Crystal	System	Method	Remark	Built-in voltage (top electron barrier minus bottom, at zero displacement field) [V]
a shorted capacitor of wurtzite AlN (0001) between Pt(111) electrodes	8 cation planes thick, fcc Pt strained to fit the film, abrupt single-domain model, with 1 N added for each outermost cation at its top interface	r²SCAN+rVV10	not checked against measurements; an electrode reconstructed; such voltages were far off in lab checks, mostly with the wrong sign	-0.32
ferroelectric Pca2_1 Hf0.5Zr0.5O2(001) film sandwiched between O-terminated RuO2(100) electrodes under short-circuit conditions	8 cation planes thick, ordered alloy, rutile RuO2 strained to fit the film, abrupt single-domain model, polarization counted from cubic fluorite, with 1 O added for each outermost cation at its top interface	TASK on r²SCAN+rVV10 geometries	not checked against measurements; carriers spilled into the film in r2SCAN+rVV10, so barriers and fields reflect a pinned band edge, not the interface; sensitive to spin; such voltages were far off in lab checks, mostly with the wrong sign	1.90